crystal; case; theory; remark; electronic contribution to the reaction energy [eV]; Gibbs reaction energy at 200 °C, all gases at 1 bar each [eV]; Gibbs reaction energy at 300 °C, all gases at 1 bar each [eV]; Gibbs reaction energy at 400 °C, all gases at 1 bar each [eV]
the reaction Hf(N(CH3)2)4(g) + SiH3Cl(g) → HfSi(s) + 4 CH3NCH2(g) + 3 H2(g) + HCl(g); -; optB88-vdW//rev-vdW-DF2; this method missed its lab check, putting depositions too far uphill; 5.97; 1.45; 0.65; -0.15
overall reaction 5 Ti[CH3CH(CH3)O]4(g) + 6 SiH3Cl(g) → Ti5Si3(s) + 20 CH3C(CH3)O(g) + 3 SiH2Cl2(g) + 16 H2(g); -; rev-vdW-DF2; this method missed its lab check, putting depositions too far uphill; 29.09; 5.37; 1.19; -2.99
reaction Co(CH2CHCH2)(CO)3(g) + 4 SiH3Cl(g) → CoSi2(s) + 2 SiCl2(g) + 3/2 C2H2(g) + 3 CO(g) + 7 H2(g); -; r²SCAN+rVV10//rev-vdW-DF2; this method missed its lab check, putting depositions too far uphill; 7.86; 1.90; 0.82; -0.27
reaction 3 MoBr4(g) + 5 SiH3CH3(g) → Mo3Si(s) + 4 SiHBr3(g) + 11/2 H2(g) + 5 CH3(g); -; r²SCAN+rVV10//rev-vdW-DF2; this method missed its lab check, putting depositions too far uphill; 2.95; -1.20; -1.92; -2.64
the reaction Mo(C6H6)2(g) + Si2H6(g) → MoSi2(s) + 2 C6H6(g) + 3 H2(g); -; r²SCAN+rVV10//rev-vdW-DF2; this method missed its lab check, putting depositions too far uphill; -3.42; -5.13; -5.47; -5.81
the reaction Co(acac)2(g) + CH3OH(g) → Co(s) + 4 C2H4(g) + 2 CO2(g) + HCHO(g); acac: acetylacetonate; r²SCAN+rVV10//rev-vdW-DF2; this method missed its lab check, putting depositions too far uphill; 4.07; -0.04; -0.81; -1.56
reaction Mo((CH3)3CN)2(N(CH3)2)2(g) + 12 O2(g) → Mo(s) + 12 CO2(g) + 15 H2(g) + 2 N2(g); -; r²SCAN+rVV10//rev-vdW-DF2; this method missed its lab check, putting depositions too far uphill; -39.74; -51.56; -53.46; -55.40
reaction Mo5Si3(s) + MoBr4(g) → 2 Mo3Si(s) + SiBr4(g); -; optB88-vdW//rev-vdW-DF2; this method missed its lab check, putting depositions too far uphill; -1.31; -1.10; -1.06; -1.01
reaction Ir(hfac)(CO)2(g) + NH3(g) → Ir(s) + 2 CF3CHO(g) + HCN(g) + 2 CO(g) + 1/2 H2(g); hfac: hexafluoroacetylacetonate; r²SCAN+rVV10//rev-vdW-DF2; this method missed its lab check, putting depositions too far uphill; 4.55; 1.35; 0.76; 0.19
the reaction TaI5(g) + (CH3)2NNH2(g) → TaN(s) + HCN(g) + 2 H2(g) + 5/2 I2(g) + CH3(g); -; r²SCAN+rVV10//rev-vdW-DF2; this method missed its lab check, putting depositions too far uphill; 4.13; 0.58; -0.02; -0.61
reaction Ni(iPr-dad)2(g) → Ni(s) + 2 CH3CHCH2(g) + 2 CH3CN(g) + 2 C2H4(g) + 2 HCN(g) + 2 H2(g); iPr-dad: 1,4-diisopropyl-1,4-diazabutadiene; r²SCAN+rVV10//rev-vdW-DF2; this method missed its lab check, putting depositions too far uphill; 8.52; 0.33; -1.15; -2.63
reaction 19/13 ZrAl3(s) + ZrCpCl3(g) → 11/13 Al4C3(s) + AlCl3(s) + 32/13 ZrC(s) + 5/2 H2(g); -; optB88-vdW//rev-vdW-DF2; this method missed its lab check, putting depositions too far uphill; -3.34; -4.19; -4.23; -4.29
reaction Ni(iPr-dad)2(g) + 2 SiH3CH3(g) → NiSi2(s) + 2 iPr-dad(g) + C2H2(g) + 5 H2(g); iPr-dad: 1,4-diisopropyl-1,4-diazabutadiene; RPBE//rev-vdW-DF2; this method missed its lab check, putting depositions too far uphill; 2.63; -1.16; -1.82; -2.49
the reaction Cu(acac)2(g) + 1/2 (CH3)2NNH2(g) → Cu(s) + 4/3 Hacac(g) + 2/3 CH3CCH(g) + 2/3 CH2CO(g) + 1/2 CH2NH(g) + 1/2 HCN(g) + 2/3 H2O(g); Hacac: acetylacetone (enol), acac: acetylacetonate; rev-vdW-DF2; this method missed its lab check, putting depositions too far uphill; 2.11; -0.43; -0.89; -1.36
reaction Ru(cymene)(chd)(g) + 2/3 O3(g) → Ru(s) + cyclo[C(C(CH2)(CH3))CHCHC(CH3)CHCH](g) + C6H6(g) + 2 H2O(g); chd: 1,3-cyclohexadiene, cymene: p-cymene; rev-vdW-DF2; this method missed its lab check, putting depositions too far uphill; -5.28; -7.24; -7.63; -8.02
reaction ZrCpCl3(g) + 47/4 Al(CH3)3(g) → ZrAl3(s) + 23/4 Al(CH3)2Cp(g) + 3 AlCl(g) + 95/4 H2(g); -; rev-vdW-DF2; this method missed its lab check, putting depositions too far uphill; 15.69; 3.73; 1.99; 0.19
ZrSi2(s) deposition via Zr(N(CH3)2)4(g) + 2 SiH3CH3(g) → ZrSi2(s) + 4 CH3NCH2(g) + 4 H2(g) + 2 CH4(g); -; RPBE//rev-vdW-DF2; this method missed its lab check, putting depositions too far uphill; 3.11; -1.69; -2.56; -3.43
reaction TiCpCl3(g) + 2 SiH3CH3(g) → TiSi2(s) + CpH(g) + 2 CH4(g) + 3 HCl(g); -; RPBE//rev-vdW-DF2; this method missed its lab check, putting depositions too far uphill; 2.19; 0.61; 0.27; -0.07
reaction CoCp(CO)2(g) + 2 Si2Cl6(g) + 5/2 H2(g) → CoSi(s) + 3 SiCl4(g) + CH3CH2CH3(g) + C2H2(g) + 2 CO(g); -; r²SCAN+rVV10//rev-vdW-DF2; this method missed its lab check, putting depositions too far uphill; 0.01; -0.93; -1.17; -1.39
reaction 5 Ni2Al3(s) + Ni(iPr-dad)2(g) → 11 NiAl(s) + 4 AlN(s) + 8 C(s) + 8 CH4(g); iPr-dad: 1,4-diisopropyl-1,4-diazabutadiene; RPBE//rev-vdW-DF2; this method missed its lab check, putting depositions too far uphill; -14.79; -19.79; -20.68; -21.55
reaction 3 Ni(s) + Al(CH3)3(g) → Ni3Al(s) + 3/4 C(s) + 9/4 CH4(g); -; RPBE//rev-vdW-DF2; this method missed its lab check, putting depositions too far uphill; -2.82; -3.14; -3.22; -3.28
the reaction 5 Ni(CH2CHCH2)Cp(g) + 8 AlCl3(g) + 29/2 H2(g) → Ni5Al3(s) + 5 AlCp(g) + 5 C2H2(g) + 5 CH4(g) + 24 HCl(g); -; r²SCAN+rVV10//rev-vdW-DF2; this method missed its lab check, putting depositions too far uphill; 29.31; 20.94; 19.21; 17.50
reaction 2 [AlH(CH3)2]2(g) + 1/4 [CuCl]4(g) → CuAl(s) + 2 Al(CH3)3(g) + Al(CH3)2Cl(g) + 2 H2(g); -; optB88-vdW//rev-vdW-DF2; this method missed its lab check, putting depositions too far uphill; -0.25; -2.22; -2.59; -2.97
reaction Ni(s) + Zn(C2H5)2(g) → NiZn(s) + 3/2 C(s) + 5/2 CH4(g); -; RPBE//rev-vdW-DF2; this method missed its lab check, putting depositions too far uphill; -2.32; -3.06; -3.20; -3.33